Computed values

Crystal, Space group, Case, Theory, Remark, Result
a-InZnO (In:Zn = 1:5), -, "Zn atom (bonded to 3 O and 1 H; to 4 O without the defect; 1.81 Å from the defect) at an O vacancy holding one H (charge +1; as H on metal; the missing O was bonded to 4 Zn; nearest metals Zn at 2.0 Å, Zn at 2.1 Å, Zn at 2.2 Å, Zn at 2.6 Å and Zn at 3.6 Å)", DFT-r2SCAN, "not checked against measurements; a learned potential made the glass; includes a lasting rearrangement of the glass; without the cell's charged background, about 0.2 eV higher per unit of positive charge; with the core hole its sign may differ", "Zn 1s binding energy shift in the initial-state approximation, relative to the Zn mean in the pristine film 0.74 eV; Zn 1s binding energy shift in the initial-state approximation, relative to the same atom without the defect 0.46 eV"
cubic molybdenum (Mo), "Im-3m, #229", "self-supporting film (orientation (110), thickness 2.9 nm), slab of 13 atomic layers, ordered H adlayer (7.1 atoms/nm²) on the top surface", DFT-r2SCAN, -, DOS at EF per conductor atom 0.647 states/(eV atom)
polar o-ZrO2 with 6.25% of the cations replaced by Y and 1.56% of the O sites left vacant as compensation, -, "(001) thin film, in-plane biaxial strain -1%, one Zr30Y2O63 quasirandom supercell, homogeneous ferroelectric switching with the path passing through the tetragonal polymorph", r²SCAN+rVV10, -, anion switching displacement relative to the cations (mean) 0.541 Å; effective charge per anion over the polarization reversal path -2.01 e
gas-phase electron-impact dissociative ionization e + Nb(SiH3)Cl4 → Nb(SiH3)Cl3⁺ + Cl + 2e, -, -, ωB97M-V//ωB97X-D3(BJ), not checked against measurements, thermochemical onset at 0 K 10.97 eV